Computed values

Pb2S3 in R-3m, on the lattice of Sn2S3 / LDA / density of states within about 0.2 eV of the Fermi level: 0.385 states/eV per atom
Zn3Si in Cmmm, on the lattice of Cu3Si / HSE06 / density of states within about 0.2 eV of the Fermi level: 0.222 states/eV per atom
TiV2Au in F-43m, on the lattice of TiV2Ir / MS1 / density of states within about 0.2 eV of the Fermi level: 1.124 states/eV per atom / mean Fermi velocity: 2.335 10⁵ m/s
Nb2Pd in P4/nmm / PBEsol / density of states within about 0.2 eV of the Fermi level: 0.825 states/eV per atom